At the r2SCAN level, ordered HfGeSe$_{0.5}$S$_{0.5}$ (space group P4mm) shows an enthalpy of formation of -1.1 eV/atom.
According to PBEsol+SOC, SnMn$_2$Se$_4$ (space group P2/m) has an electronic DOS in a window of about ±0.2 eV centered on the Fermi energy of 0.169 states/eV per atom, a max. atomic spin moment m$_s$ of 4.131 Bohr magnetons and a maximum absolute site-resolved orbital moment m$_{orb}$ of 0.019 Bohr magnetons.